r2SCAN+U gives MnZn3F8 (Cm) an elastic modulus c11 of 105 GPa, an elastic modulus c12 of 53.8 GPa, an elastic modulus c13 of 60.1 GPa, an elastic modulus c22 of 121 GPa, an elastic modulus c23 of 57.2 GPa and an elastic modulus c33 of 134 GPa.